Simulation summary

PBE run on ordered Ge0.5Si0.5O2 (space group Ima2, no. 46) finished: longest Ge–X distance (X = first-shell neighbor) = 1.748 angstrom
PBE run on NbHfGe4 (space group F222, no. 22), (001) plane strained biaxially by +1.5% finished: longest Ge–X distance (X = first-shell neighbor) = 3.441 angstrom, (001) out-of-plane strain = -0.736 %
PBEsol run on Zn3Pt3Ge2 (space group Pm, no. 6), (001) plane strained biaxially by -0.8% finished: longest Ge–X distance (X = first-shell neighbor) = 2.705 angstrom, (001) out-of-plane strain = 1.483 %
r²SCAN run on PtGe2 (space group Pnnm, no. 58), (001) plane strained biaxially by -2% finished: longest Ge–X distance (X = first-shell neighbor) = 2.517 angstrom, (001) out-of-plane strain = 4.093 %
PBEsol run on GeSi5 (space group P2/m, no. 10), pressure: 2 GPa finished: longest Ge–X distance (X = first-shell neighbor) = 2.424 angstrom, relative volume variation = -2.103 %
PBEsol run on La2Mn3Ir3Ge4 (space group P2/m), +0.75% biaxial strain in the (001) plane finished: longest Ge–X distance (X = first-shell neighbor) = 2.539 angstrom, (001) out-of-plane strain = -0.563 %
r²SCAN run on Ti2SiGeO8 (space group Imm2, no. 44), (001) plane strained biaxially by -1% finished: longest Ge–X distance (X = first-shell neighbor) = 1.920 angstrom, (001) out-of-plane strain = 0.681 %
PBE+D3(BJ) run on SnGeSe4 (space group P2/m), -1.5% biaxial strain in the (100) plane finished: longest Ge–X distance (X = first-shell neighbor) = 2.589 angstrom, (100) out-of-plane strain = 2.024 %
PBE run on NiRuGeSi (space group P2_1/m, no. 11), (010) plane strained biaxially by +4.5% finished: longest Ge–X distance (X = first-shell neighbor) = 2.967 angstrom, (010) out-of-plane strain = -4.162 %
LDA run on BaZrGe2 (space group Pmn21), -1% uniaxial strain along [010] finished: longest Ge–X distance (X = first-shell neighbor) = 3.216 angstrom, average lateral strain = 0.317 %
PBEsol run on Ni3IrGeSi3 (space group Pm, no. 6), (001) plane strained biaxially by -0.75% finished: longest Ge–X distance (X = first-shell neighbor) = 2.734 angstrom, (001) out-of-plane strain = 0.784 %
PBE run on GeC (space group Pm), +0.5% uniaxial strain along [100] finished: longest Ge–X distance (X = first-shell neighbor) = 2.229 angstrom
PBEsol run on GeSc2SeTe3 (space group Imm2, no. 44), [001] axis strained uniaxially by +0.75% finished: longest Ge–X distance (X = first-shell neighbor) = 3.191 angstrom, average lateral strain = -0.085 %
PBEsol run on ordered NiGe0.25Si0.75 (space group Pm, no. 6), (001) plane strained biaxially by -2% finished: longest Ge–X distance (X = first-shell neighbor) = 2.665 angstrom, (001) out-of-plane strain = 2.321 %
PBE run on ordered NiSi0.25Ge0.75 (space group Pm, no. 6), (001) plane strained biaxially by +3% finished: longest Ge–X distance (X = first-shell neighbor) = 2.933 angstrom, (001) out-of-plane strain = -3.324 %
r²SCAN run on Sn3GeSi2N8 (space group Pm, no. 6), (100) plane strained biaxially by +0.75% finished: longest Ge–X distance (X = first-shell neighbor) = 1.887 angstrom, (100) out-of-plane strain = -0.576 %
PBEsol run on ordered Sn0.25Ge0.75Te (space group C2/m, no. 12), [001] axis strained uniaxially by -1.6% finished: longest Ge–X distance (X = first-shell neighbor) = 2.985 angstrom, average lateral strain = 0.444 %
PBE run on Ge2SiN4 (space group P2_1/m, no. 11), (001) plane strained biaxially by -3% finished: longest Ge–X distance (X = first-shell neighbor) = 1.856 angstrom, (001) out-of-plane strain = 2.203 %
PBEsol run on ordered GeS0.5Te0.5 (space group Cm, no. 8), [010] axis strained uniaxially by -4.5% finished: longest Ge–X distance (X = first-shell neighbor) = 3.091 angstrom, average lateral strain = 1.629 %
PBEsol run on GeSiN2O (space group Cm, no. 8), (001) plane strained biaxially by -0.5% finished: longest Ge–X distance (X = first-shell neighbor) = 1.835 angstrom, (001) out-of-plane strain = 0.132 %
PBE run on Ir3PdGeSi (space group Pmma, no. 51), pressure: 9 GPa finished: longest Ge–X distance (X = first-shell neighbor) = 2.774 angstrom, relative volume variation = -3.649 %
PBE run on GeSiCSn (space group Cm, no. 8), (100) plane strained biaxially by +0.75% finished: longest Ge–X distance (X = first-shell neighbor) = 2.705 angstrom, (100) out-of-plane strain = -0.356 %
PBEsol run on ordered Sn0.25Ge0.375Si0.375 (space group Cm, no. 8), [100] axis strained uniaxially by -2% finished: longest Ge–X distance (X = first-shell neighbor) = 2.621 angstrom, average lateral strain = 0.399 %
PBE run on Cu3Au3Li4Ge2 (space group Cm, no. 8), (010) plane strained biaxially by +2.4% finished: longest Ge–X distance (X = first-shell neighbor) = 2.664 angstrom, (010) out-of-plane strain = -1.745 %
r²SCAN run on ordered Si0.375Ge0.625 (space group Pmm2, no. 25) finished: longest Ge–X distance (X = first-shell neighbor) = 2.445 angstrom
PBEsol run on Si2GeO6 (space group C222), +0.8% biaxial strain in the (001) plane finished: longest Ge–X distance (X = first-shell neighbor) = 1.733 angstrom, (001) out-of-plane strain = -1.005 %
PBE run on PdPt3GeSi3 (space group Pm, no. 6), (100) plane strained biaxially by -1.5% finished: longest Ge–X distance (X = first-shell neighbor) = 2.930 angstrom, (100) out-of-plane strain = 1.597 %
PBE run on GeSi2N4 (space group Pm), -1.6% biaxial strain in the (100) plane finished: longest Ge–X distance (X = first-shell neighbor) = 1.865 angstrom, (100) out-of-plane strain = 1.224 %
PBEsol run on Ni3PtGeSi3 (space group Pm, no. 6), (010) plane strained biaxially by +1.2% finished: longest Ge–X distance (X = first-shell neighbor) = 2.586 angstrom, (010) out-of-plane strain = -1.567 %
rev-vdW-DF2 run on ordered Sn0.75Ge0.25O (space group C2/m, no. 12), pressure: 1.5 GPa finished: longest Ge–X distance (X = first-shell neighbor) = 1.932 angstrom, relative volume variation = -5.236 %
rev-vdW-DF2 run on ordered GeS0.25Se0.75 (space group Pm, no. 6), pressure: 2 GPa finished: longest Ge–X distance (X = first-shell neighbor) = 2.591 angstrom, relative volume variation = -5.676 %
PBEsol run on NbHf2TaGe4 (space group Pmmm, no. 47), (001) plane strained biaxially by +2.4% finished: longest Ge–X distance (X = first-shell neighbor) = 3.128 angstrom, (001) out-of-plane strain = -2.301 %